First-principles data

HgZn4Se5 (P21), (001) surface by r2SCAN+rVV10 → E_surf 0.44 J/m2
Pd6CuCd5 (Immm), (112)-oriented surface by r2SCAN meta-GGA → E_surf 1.29 J/m2
Be4P2S (I-4m2), (116)-oriented surface by r2SCAN+rVV10 → E_surf 0.93 J/m2
CoPd6AuSe4S4 (P-4), (120) surface by DFT (PBEsol) → E_surf 0.66 J/m2
MgAl2O4 (R-3m), (0001) surface by r2SCAN meta-GGA → E_surf 0.11 J/m2 [lab value: MgAl2O4 (spinel, Fd-3m): mean surface energy 1.8 J/m² (surface enthalpy, average over faces, derived indirectly, oxide melt solution calorimetry)]
Cd3Cr8GeS16 (P-4m2), (001)-oriented surface by r2SCAN meta-GGA (remark: may be polar) → E_surf 0.74 J/m2
4H-Ge (P63/mmc), (20-21) surface by r2SCAN meta-GGA → E_surf 1.13 J/m2 [lab value: Ge (Fd-3m): surface energy 1.06 J/m² ({111} implied)]
FeTe2 (Pa-3), (211) surface by r2SCAN meta-GGA → E_surf 0.37 J/m2